Simulation summary

- Rh5 Sn3 (space group Pbam): r²SCAN mean Bader charge (Rh) -0.49 e, mean Bader charge (Sn) 0.81 e
- Cd1 Cs1 La1 Te3 (space group Cmcm): r2SCAN+rVV10 mean Bader charge (Cs) 0.79 e, mean Bader charge (La) 1.75 e, mean Bader charge (Cd) 0.48 e, mean Bader charge (Te) -1.00 e
- Nd3Os (space group Pnma): r²SCAN mean Bader charge (Nd) 0.82 e, mean Bader charge (Os) -2.47 e
- Cr2 Fr1 Ga1 O8 (space group P-3): r2SCAN+U mean Bader charge (Fr) 0.95 e, mean Bader charge (Ga) 2.11 e, mean Bader charge (Cr) 2.23 e, mean Bader charge (O) -0.94 e
- Co1 Ga6 Ru5 (space group Immm): r²SCAN mean Bader charge (Co) -0.07 e, mean Bader charge (Ru) -0.62 e, mean Bader charge (Ga) 0.53 e
- Cu2 Ni3 Zn2 (space group C2/m): r²SCAN mean Bader charge (Ni) -0.12 e, mean Bader charge (Cu) -0.04 e, mean Bader charge (Zn) 0.22 e
- Sr6Au5Sn (space group Immm): r²SCAN mean Bader charge (Sr) 1.36 e, mean Bader charge (Au) -1.33 e, mean Bader charge (Sn) -1.51 e
- Pb1 S4 Tm2 (space group Pnma): r²SCAN mean Bader charge (Pb) 1.16 e, mean Bader charge (Tm) 1.99 e, mean Bader charge (S) -1.29 e